First-principles data

When Mg3TaN3 (space group #63) (-1% equibiaxial strain in (100)) is calculated with r2SCAN+SOC, the volume is 13 A^3/atom. When VPd (space group #51) is calculated with HSE (remark: without LO-TO splitting), the top zone-centre optical mode is 234 cm⁻¹. When K2ZrTeO6 (space group Fm-3m) is calculated with LDA+U, the calculated direct band gap is 2.602 eV. When CaAg2Cu4 (space group #139) is calculated with GGA-PBEsol, the ΔEf is 0.0 eV per atom.